Computed values

Crystal & Symmetry & Method & Result \\
\hline
Pd4Sb & I4/m & r2SCAN & imaginary dielectric function ε$_2$ (interband only) at 0.5 eV 78; imaginary dielectric function ε$_2$ (interband only) at 0.75 eV 36; imaginary dielectric function ε$_2$ (interband only) at 1 eV 24; imaginary dielectric function ε$_2$ (interband only) at 1.25 eV 21; imaginary dielectric function ε$_2$ (interband only) at 1.5 eV 18; imaginary dielectric function ε$_2$ (interband only) at 2 eV 15 \\
orthorhombic SrPtBi$_2$ & Cmcm, no. 63 & r²SCAN+rVV10 & imaginary dielectric function ε$_2$ (interband only) at 0.5 eV 58; imaginary dielectric function ε$_2$ (interband only) at 0.75 eV 45; imaginary dielectric function ε$_2$ (interband only) at 1 eV 25; imaginary dielectric function ε$_2$ (interband only) at 1.25 eV 21; imaginary dielectric function ε$_2$ (interband only) at 1.5 eV 16; imaginary dielectric function ε$_2$ (interband only) at 2 eV 12 \\
cubic Na$_{10}$YbSn$_{12}$ & I-43m, no. 217 & HSE06 & calculated band gap 1.1 eV \\
hexagonal HfZnGa & P6$_3$/mmc, no. 194 & r2SCAN & electric field gradient V$_{zz}$ at Hf -26.4 ×10²¹ V/m²; asymmetry parameter η of the Hf EFG tensor 0.00; magnitude of C$_Q$(Hf) 2154 MHz; frequency of the uppermost Hf NQR line 462 MHz; electric field gradient V$_{zz}$ at Zn 2.85 ×10²¹ V/m²; asymmetry parameter η of the Zn EFG tensor 0.00 \\
hexagonal CaIr$_2$Zn$_3$ & P6/mmm, no. 191 & r2SCAN & formation enthalpy -0.4 eV atom⁻¹ \\
orthorhombic La$_3$Ir$_2$Pt$_2$Si$_4$ & Immm, no. 71 & r2SCAN & second-order elastic constant C$_{11}$ 185 GPa; second-order elastic constant C$_{12}$ 112 GPa; second-order elastic constant C$_{13}$ 93.1 GPa; second-order elastic constant C$_{22}$ 226 GPa; second-order elastic constant C$_{23}$ 111 GPa; second-order elastic constant C$_{33}$ 224 GPa \\
orthorhombic V$_6$PtGa$_5$ & Immm, no. 71 & r2SCAN & electronic density of states N(E$_F$) with SO coupling 0.35 per eV per atom \\
monoclinic Ho$_4$Ni$_2$InGe$_4$ & C2/m, no. 12 & r2SCAN & second-order elastic constant C$_{44}$ 74.7 GPa; second-order elastic constant C$_{55}$ 52.5 GPa; second-order elastic constant C$_{66}$ 71.8 GPa; second-order elastic constant C$_{15}$ -13.1 GPa; second-order elastic constant C$_{25}$ 7.8 GPa; second-order elastic constant C$_{35}$ 2.8 GPa \\
trigonal Ta$_3$Fe$_8$Ga & P3m1, no. 156 & r2SCAN & mean Ta Bader volume 15.0 Å^3; mean Fe Bader volume 12.4 Å^3; mean Ga Bader volume 14.4 Å^3 \\
tetragonal V$_5$Cr$_3$ & P4/mmm, no. 123 & r2SCAN & unscreened Drude plasma energy 6.28 eV; smallest principal value of unscreened ħω_p 5.39 eV; lowest-energy plasmon 10.67 eV; solar absorptivity of the opaque material 39 %; daylight transmission at 10 nm thickness 14 %; width of the photon-energy range with hyperbolic dispersion 0.00 eV \\
rhombohedral ZnGa$_{12}$Al$_7$ & R-3, no. 148 & r2SCAN & second-order elastic constant C$_{15}$ 1.1 GPa \\
triclinic Na$_6$MnF$_{12}$ & P-1, no. 2 & HSE06 & calculated band gap 2.2 eV \\